Computed values

(100) surface of non-polar orthorhombic (Pbcn) HfO2, with water at a chemical potential of -1.5 eV from a free molecule's energy at 0 K, lowest termination found by r²SCAN+rVV10 (remark: this method missed its lab check) => surface energy 1.59 J/m²
the (100) surface of antipolar orthorhombic (Pbca) ZrO2, long axis a, bare, lowest termination found by r²SCAN+rVV10 (remark: not checked against measurements) => surface energy 2.00 J/m²
(210) surface of antipolar orthorhombic (Pbca) Hf0.5Zr0.5O2, long axis a, with water at a chemical potential of -1.5 eV from a free molecule's energy at 0 K, lowest termination found by r²SCAN+rVV10 (remark: not checked against measurements) => surface energy 1.97 J/m², water coverage 0 H2O per nm²
(11-20) surface of α (corundum, R-3c) Al2O3, with water at a chemical potential of -1.0 eV from a free molecule's energy at 0 K, lowest termination found by r²SCAN+rVV10 (remark: this method missed its lab check) => surface energy 1.31 J/m²
the (001) surface of brookite (Pbca) TiO2, long axis a, bare, lowest termination found by r²SCAN+rVV10 (remark: not checked against measurements) => surface energy 1.40 J/m²